First-principles data

r²SCAN run on silicon substituting for ruthenium at the Σ9 (221)[1-10] symmetric tilt grain boundary in CsCl-type RuAl, one solute atom per 0.80 nm² (remark: not checked against measurements) finished: min E_seg vs. substitutional solute in bulk RuAl (E_seg < 0: segregation favored) = -1.47 eV